First-principles data

Q: What does hybrid DFT (HSE06) give for As_O in zircon-type O4VY (substitution level 1/24)?
A: The theoretical electronic gap between occupied and empty levels is 1.321 eV, the total spin magnetic moment of the cell is 1 μB and the largest single-site spin moment (m_max) is 0.377 μB.

Q: What does hybrid DFT (HSE06) give for Ge_In (site 2 of 6) in As7Ga2In6Sb [Cm, #8] (substitution level 1/18)?
A: The theoretical electronic gap between occupied and empty levels is 0.000 eV.

Task: estimate the MS-B86bl result for Bi substituting for Te in InSiTe3 [P-31m] (1 in 18).
Answer: theoretical electronic gap between occupied and empty levels 0.000 eV

Task: estimate the optPBE-vdW result for Cu3PSe4 [I-42m, #121].
Answer: theoretical electronic gap between occupied and empty levels 0.039 eV